First-principles data

Within VASP (PBEsol), CuGaSe₂:Zn (N_Zn = 10^18.8 cm⁻³, T_growth = 650 °C, anion share = 1, Cu share = 0.75) (remark: a lower limit) is found to have a solid solubility as log10(atoms/cm³) of 21.50.
GaAs:Mg,O ([Mg] = 10^16.5 cm⁻³, [O] = 10^15 cm⁻³) grown at 800 °C with anion share 0.25 was studied in our DFT code (r2SCAN) (remark: an upper limit), where its solid solubility as log10(atoms/cm³) equals 10.00.